## wurtzite GaN, N_{i} center, charge 0, spin 1/2, about Cs symmetry, nucleus: Ga with 4 N at 1.89 to 1.94 Å, 2.63 Å from the atom with the most spin, mean of 2 alike
HSE results
remark: the isotropic part lacks core polarization
⁶⁹Ga A-tensor eigenvalue of least magnitude: 177 MHz
middle principal value of A(⁶⁹Ga) by magnitude: 178 MHz
largest-magnitude principal value of the ⁶⁹Ga hyperfine tensor: 243 MHz

## Y-doped polar orthorhombic ZrO2 (Pca2₁) with Y on 6.25% of cation sites and charge-compensating vacancies on 1.56% of O sites, one Zr30Y2O63 quasi-random supercell as a single-domain (001) film, equibiaxial strain of -3%, Voigt axes set with 1 on the long axis and 3 on the polarization vector counted from the fluorite structure
r2SCAN+rVV10 results
remark: not checked against measurements
C11: 441 GPa
C22: 372 GPa
C33: 413 GPa
C23: 153 GPa
C13: 147 GPa
C12: 216 GPa

## polar orthorhombic (Pca21) HfO2 with Ba on 3.12% of the cation sites and compensating vacancies on 1.56% of the O sites, (111) film at 0% biaxial strain, one quasi-random Hf31BaO63 cell, uniform polarization reversal with oxygen crossing the cation planes, through Pbcm
r2SCAN+rVV10 results
VTS per cation: 32.87 Å3
computed energy band gap (at the transition state): 4.1 eV

## Ta substituting for one Ir atom 2.2 Å beneath the stepped Ir(211) surface
BEEF-vdW on rescaled rev-vdW-DF2 geometries results
remark: the same calculation in rev-vdW-DF2 missed its lab check on pure metals
substitutional formation energy E_form (Ta supplied by solid tantalum, Ir removed to solid iridium): -2.46 eV
impurity segregation energy, E(this site) − E(same site type 4.6 Å deep): -0.48 eV

## first intermediate in the cleavage of the Ge–O bond of the GeO2 cluster model Ge(OH)F2-OGe(OH)3 by HF2⁻ in water, 3 further explicit waters, etchant at 1 mol/L, associative path; at this point: adduct
ωB97M-V/SMD//B3LYP-D4 results
Ge-O WBO (bond to leaving group): 0.69
intrinsic atomic orbital partial charge on the central germanium atom: 1.86 e
intrinsic atomic orbital (IAO) charge of the departing oxygen: -0.92 e

## thermal ALD of RuAl on Al-terminated RuAl(100) from Ru(CO)5, then Al(CH3)3, doses: 10 Pa for 2 s then 100 Pa for 10 s, with 5 s purges
a mean-field microkinetic model on RPBE//rev-vdW-DF2 (worse than guessing on published processes) results
remark: this model missed its lab check; growth from the precursor alone may be false; the model has no sink for the precursor's carbon, so any that stays limits growth; no growth of RuAl, with solid C favoured; that may be false, as this functional puts deposition too far uphill; the co-reactant alone keeps depositing its own metal; not yet steady
net areal density of Al atoms added per cycle at 400 °C: 0.12 atoms/nm²
net areal density of Ru atoms added per cycle at 400 °C: 0.00 atoms/nm²

## a-In-Zn-O (In:Zn = 1:2) containing an F_i defect, fluoride site at q = -1, bond lengths F–Zn 2.13 and 2.14 Å, F–In 2.49 Å, EF at the CBM, relative to ½F2
r²SCAN results
remark: a learned potential made the glass; not checked against measurements; one site in one model
formation energy of the defect in the -1 charge state: -3.29 eV

## non-crystalline In–Ga–Zn oxide with [In]:[Ga]:[Zn] = 1:1:4, Zn atom (bonded to 4 O at 1.90 to 2.07 Å), pristine, quenched model 4
r²SCAN results
remark: such values missed their lab check; a learned potential made the glass
C_Q (e²qQ/h) of ⁶⁷Zn: -24.4 MHz
EFG asymmetry parameter η: 0.82

## elementary step Ru(C2H5)* + * → Ru(CH3CH)* + H* on Ru(10-15)
harmonic transition-state theory on r2SCAN+rVV10//rev-vdW-DF2 results
remark: the same calculation in rev-vdW-DF2 missed its lab check on barriers
200 °C forward rate constant, log10(k/s⁻¹): 9.5
300 °C forward rate constant, log10(k/s⁻¹): 10.1
400 °C forward rate constant, log10(k/s⁻¹): 10.6
log10 of the reverse rate constant in s⁻¹ at 300 °C, per site at unit coverages: 6.7

## polar orthorhombic (Pca21) HfO2 with Ce on 12.5% of the cation sites, with the dopants filling adjacent cation planes in turn, normal to the polar phase's c axis, stress-free, Hf28Ce4O64 cell, uniform polarization reversal with the polar and spacer layers swapping roles
HSE06 on r2SCAN+rVV10 geometries results
remark: not checked against measurements; may be too low, as this method's own top may lie elsewhere; another path to the same state is lower
polarisation switching barrier: 28.2 meV per formula unit

## amorphous InGaZnO4 generated with a cooling rate of 3 K/ps, O atom (of a hydroxyl; neighbours Zn at 1.94 Å (which has 4 O), In at 2.11 Å (5 O); H at 0.990 Å; 0.99 Å from the defect) at interstitial H (charge +1; as a hydroxyl; nearest metals Zn at 2.5 Å, In at 2.6 Å, Ga at 2.9 Å, Zn at 2.9 Å and Zn at 3.1 Å)
r²SCAN results
remark: such values missed their lab check; a learned potential made the glass; includes a lasting rearrangement of the glass
¹⁷O quadrupolar coupling constant C_Q: -4.58 MHz
EFG asymmetry parameter η: 0.46

## 4H-SiC [P6_3mc, no. 186], (C_{i} + As_{Si}) complex, 4H polytype, charge -1, on the Si site with 4 C at 1.89 to 1.90 Å, atom: Si with 5 C at 1.86 to 1.96 Å, 2.0 Å from the defect
r2SCAN ΔSCF results
remark: such values missed their lab check; the frozen core may make Si's shifts 10 to 20% too large
silicon 2p core-electron binding energy minus its value at the same site in the defect-free lattice: -0.69 eV
Si 2p XPS chemical shift vs. the mean of all silicon sites in the defect-free crystal: -0.67 eV
Si 2p initial-state CLS vs. the equivalent site in defect-free bulk: -0.60 eV
final-state contribution to the Si 2p core-level shift relative to the same site in the perfect crystal: -0.09 eV

## amorphous In-Ga-Zn oxide (In:Ga:Zn = 1:3:6), O atom (bonded to 2 In and 1 Zn; 3.19 Å from the defect) at interstitial H (charge +1; as a hydroxyl; nearest metals Ga at 2.4 Å, In at 2.6 Å, In at 2.6 Å, Zn at 2.7 Å and Zn at 2.9 Å)
r²SCAN results
remark: such values missed their lab check; a learned potential made the glass
¹⁷O quadrupolar coupling constant C_Q: 4.76 MHz
EFG asymmetry parameter η: 0.88

## second intermediate in the aqueous cleavage of the Si-H bond of SiHF2-H by HF2⁻, 3 further explicit waters, etchant at 1 mol/L, associative path; at this point: adduct
B3LYP-D4/C-PCM results
Si–H(leaving group) distance: 1.514 Å

## TiN [Fm-3m, no. 225], Ar_{i} center, Ar_N plus the displaced N atom, 1 bar Ar atmosphere, compound formation excluded
r2SCAN+rVV10 on rescaled r2SCAN geometries results
remark: not checked against measurements; the small cell strains the interstitial, raising its energy
log₁₀ solubility of Ar (Ar/host atomic ratio) at 100 °C: -205.8
log₁₀ solubility of Ar (Ar/host atomic ratio) at 400 °C: -116.7
log₁₀ solubility of Ar (Ar/host atomic ratio) at 800 °C: -75.4

## disordered RuO2 on Ru(0001) with an OH density of 3.8 nm⁻² (ruthenium native-oxide model), reaction OH* + aniline → NHPh* + H2O, A = 1.57 nm², P = 10 Pa
transition-state theory on rev-vdW-DF2//r2SCAN+rVV10 results
remark: this method missed its lab check on sticking probabilities; a lower path may exist; its electronic state is in doubt; no saddle was found; one patch of a glass that a learned potential made
log10 of the net rate per site in s⁻¹ at 150 °C, for this reaction in the absence of competing ones: -1.1
log10 of the net rate per site in s⁻¹ at 250 °C, for this reaction in the absence of competing ones: 1.7
log10 of the net rate per site in s⁻¹ at 350 °C, for this reaction in the absence of competing ones: 2.0
log10 of the net rate per site in s⁻¹ at 450 °C, for this reaction in the absence of competing ones: 2.1

## amorphous In-Ga-Zn oxide (In:Ga:Zn = 2:2:1), H atom (of a hydroxyl; nearest O at 0.993 and 1.78 Å; its O has In at 2.24 Å (which has 5 O), In at 2.25 Å (6 O), In at 2.37 Å (6 O)) at interstitial H (charge -1; as a hydroxyl; nearest metals In at 2.6 Å, In at 2.8 Å, In at 2.9 Å, Ga at 3.0 Å and In at 3.1 Å)
LAK on r2SCAN geometries results
remark: such values missed their lab check, which had only other elements; a learned potential made the glass; the structure isn't a minimum in HSE06; metals trap two of the electrons, and in HSE06 such forms are almost never as stable as charge +1; includes a lasting rearrangement of the glass
²H C_Q: 0.212 MHz
EFG asymmetry parameter η: 0.07

## thermal ALD of Mo on Mo(110) from MoBr4, then CH3CH2OH, doses: 10 Pa for 2 s then 100 Pa for 10 s, with 5 s purges
a mean-field microkinetic model on rev-vdW-DF2 (worse than guessing on published processes) results
remark: this model missed its lab check; no growth of Mo; that may be false, as this functional puts deposition too far uphill
net areal density of Mo atoms added per cycle at 200 °C: 0.00 atoms/nm²
net areal density of Mo atoms added per cycle at 300 °C: 0.00 atoms/nm²

## gaseous SbBr
ωB97M-V//PBE0-D3(BJ) results
ground-spin-state multiplicity: 3

## zinc-blende InP [F-43m, no. 216], Mg_{In} center, q = -1, without phonon-carrier scattering
PBEsol (partly with r2SCAN force constants) + T-matrix and Boltzmann transport results
remark: the same calculation in r2SCAN missed its lab check on dopants that give free carriers; the defect's scattering is probably a little low; the change in the bonds probably reaches beyond the atoms calculated
critical defect concentration for a 10% drop in κL at 300 K: 7.5e+18 cm^-3
critical defect concentration for a 50% drop in κL at 300 K: 1.1e+20 cm^-3

## silicon (100) surface (2×1) whose dimers each carry one hydrogen atom and one OH group, with all the groups on the same side of the row, Cl atom (in BCl2; bonded to B; one of 2 alike) of reacted BCl3 (split into BCl2HO (with OH from the slab, with no bond to the surface) and Cl (on Si)), adsorbate coverage of 0.85 per nm²
r2SCAN ΔSCF on r2SCAN+rVV10 geometries results
remark: its lab check passed, but had no case like this; other products may be lower
binding energy Eb of the chlorine 2p3/2 level with respect to the vacuum level of the surface without adsorbates (calibrated to one measured line): 204.55 eV

## aqueous C2H4NO2⁻, singlet; ligand, in any protonation state: glycinate
ωB97M-V/SMD//B3LYP-D4 with 12 explicit outer waters results
mean total intrinsic atomic orbital (IAO) charge of the outer-shell waters: -0.44 e

## gaseous CuHCl, name: chlorohydridocopper
B2GP-PLYP-D3(BJ)//ωB97X-D3(BJ) results
remark: not checked against measurements
first vertical ionization energy: 11.03 eV
adiabatic ionization energy (rearranged cation): 6.74 eV

## organosilicate glass (SiCOH) with CH3/Si = 1 (Si22C22O33H66 model), one triplet O2 molecule, lowest-energy solute site in one amorphous cell, centred 2.45 Å from the nearest atom of the solute-free host, minimum solute–host separation r(O–H) = 2.72 Å
rev-vdW-DF2 on r2SCAN+rVV10 geometries results
remark: not checked against measurements; the glass is a bond-switching model; the search can miss sites where the gas takes an electron or reacts
E_sol (vs. free gas, < 0 if bound): -0.20 eV